Computed values

titanium monosilicide (space group Cmmm, No. 65), uniaxially strained by +1.5% along [001] by MACE-MPA-0 (machine-learned potential) => cell volume per atom 14.4 Å³ per atom
PtTaS4 (space group P2/m, No. 10), using the TaPtSe4 cell parameters by DFT-r2SCAN => computed energy gap 0.00 eV
ZnBiPTe (space group R-3m, No. 166), (0001)-plane biaxial strain: +1%, cell clamped out of plane by r2SCAN+D3(BJ) => computed smallest direct gap 0.776 eV
ScSF (space group Pmmn) by rev-vdW-DF2 (remark: doubtful) => direction-averaged hole mass mh (harmonic mean) 0.592 m_0
MoV2Se4Te2 (space group P-6m2, No. 187) by vdW-DF-cx => magnetic moment 0.20 μB per atom
Pt4Pd (space group C2/m, No. 12), uniaxially strained by -0.5% along [010] by DFT-PBEsol => cell volume per atom 14.9 Å³ per atom
Ga2YbP2 (space group P-3m1, No. 164) by mBEEF (remark: 4f levels left out) => computed energy gap 0.00 eV
C6H18AlCl3N2 (space group Pnma), +1% uniaxial strain along [100] by HSE06+D3 => maximum distance from Al to its first-shell neighbors 2.183 Å, avg. transverse strain εT -0.355 %
AlFe4Hf3 (space group R-3m, No. 166) by v2-sregTM => computed energy gap 0.00 eV
Cu3AgCo (space group R3m, No. 160) by BEEF-vdW => magnetic moment 0.32 μB per atom
CaSb (space group P63/mmc, No. 194), (0001)-plane biaxial strain: +4.5%, cell clamped out of plane by LAK (remark: doubtful: the k-mesh, or the interpolation on it, may be too coarse) => strain-induced change in total energy 37.11 meV atom⁻¹, mean in-plane stress (negative in compression) 3.464 GPa
NaLi3Au4Br8 (space group R-3m), +2.4% biaxial strain in the (0001) plane by DFT-r2SCAN => strain-induced change in total energy 2.080 meV atom⁻¹, mean in-plane stress (negative in compression) 0.515 GPa
Al6AsP5 (space group Cm, No. 8) by PET-MAD-S 1.6 (machine-learned potential) => cell volume per atom 20.9 Å³ per atom
BiMnO3 (space group R3m) by DFT-r2SCAN => magnetic moment 0.80 μB per atom [measured: BiMnO3 (phase not stated): saturation moment per atom 0.72 μB (bulk, low temperature, per perovskite unit cell)]
MnP-type PdSi (space group Pnma), at 4.5 GPa by DFT-PBEsol => near-Fermi-level density of states (DOS, window half-width ≈ 0.2 eV) 0.234 states/eV per atom
Ni2Ge (space group P63/mmc), +1.6% uniaxial strain along [11-20] by rSCAN => near-Fermi-level density of states (DOS, window half-width ≈ 0.2 eV) 0.583 states/eV per atom
carbon disulfide (space group Cmce, No. 64), under 0.5 GPa by SCAN+rVV10 => cell volume per atom 23.6 Å³ per atom
ZnCs2Si (space group Cmcm, No. 63), under biaxial strain of -3% in the (001) plane by HSEsol+SOC => computed smallest direct gap 1.026 eV, direction-averaged hole mass mh (harmonic mean) 0.552 m_0
Sn5Ba3 (space group Cmcm, No. 63), under biaxial strain of +1% in the (001) plane by PET-MAD-S 1.6 (machine-learned potential) => strain-induced change in total energy 1.294 meV atom⁻¹, mean in-plane stress (negative in compression) 0.565 GPa
nickel (space group R-3m, No. 166) by DFT-PBEsol => C12 168.4 GPa, C13 135.1 GPa, C33 418.2 GPa, C44 74.93 GPa, maximum local spin moment 0.665 Bohr magnetons, Poisson's ratio νH in the Hill approximation 0.313 [measured: Ni (fcc, Fm-3m): ordered moment 0.6 μB (for Ni, 0 K, neutron diffraction); Ni (phase not stated): Poisson's ratio 0.31 (polycrystal, 298 K, wrought, value given for metal and its alloys)]
Al2Sc2YN5 (space group R3m, No. 160), under biaxial strain of -1% in the (0001) plane by DFT-r2SCAN => strain perpendicular to the (0001) plane 0.367 %
BiCrTe2 (space group R-3m, No. 166), under 1.5 GPa by DFT-r2SCAN => cell volume per atom 29.1 Å³ per atom
AgZrHf (space group I4mm, No. 107) by DFT-r2SCAN => cell volume per atom 20.8 Å³ per atom
SnPbSe2 (space group P-1, No. 2) by DFT (LDA) => me* 0.24 m_0
Sn2Ga2AgLiSe8 (space group Imm2, No. 44) by DFT-HSE06 => cell volume per atom 24.0 Å³ per atom
cobalt (space group Pm-3n, No. 223) by LAK => magnetic moment 1.89 μB per atom [measured: Co (close-packed): saturation moment per atom 1.7 μB]
tetragonal CHN (space group I4mm), at 1 GPa by rVV10 => computed energy gap 6.12 eV
LiNaGeTeO6 (space group R3, No. 146), under biaxial strain of +1% in the (0001) plane by DFT-HSE06 => computed energy gap 4.98 eV
C22H18N4O6S2 (space group P21/c, No. 14), uniaxially strained by +1.5% along [100] by CAM-B3LYP (remark: doubtful: the k-mesh, or the interpolation on it, may be too coarse) => computed energy gap 4.49 eV
Ga2CaGeO6 (space group R-3, No. 148) by DFT-PBEsol => me* 0.35 m_0
C6H6S6 (space group P21/c, No. 14), uniaxially strained by +0.8% along [010] by HSE06+D3 => computed energy gap 3.54 eV
NiKO6I (space group P312, No. 149), uniaxially strained by -1.2% along [0001] by DFT (LDA) => direction-averaged hole mass mh (harmonic mean) 3.933 m_0, strain-induced change in total energy 0.429 meV atom⁻¹, σ (uniaxial, tension positive) -0.676 GPa